First-principles data

When BH3 adsorbed on Ru(0001) is calculated with rev-vdW-DF2, the shortest B–Ru bond length between adsorbate and surface is 2.15 Å, the shortest H–Ru bond length between adsorbate and surface is 1.85 Å and the longest B-H bond length in the adsorbate is 1.32 Å.